DFT results

| Compound | System | Functional | Remark | Core-level Hf 4f7/2 binding energy (from the vacuum level of the adsorbate-free surface, calibrated to one measured line) [eV] |
|---|---|---|---|---|
| bare monoclinic HfO2(-111) | surface Hf atom (bonded to 6 O, and to Cl of the adsorbate; 1.3 Å below the adsorbate-free surface's top heavy atom; one of 3 alike) beside reacted SiMe2Cl2 (split into C2H6ClSi (on Hf and O) and Cl (on Hf)), coverage 0.76 per nm² | HSE06 ΔSCF on r2SCAN+rVV10 geometries | its lab check passed, but had no case like this; its calibration, in a metal, may not carry over; other products may be lower; less sure for a transition metal in a compound | 21.68 |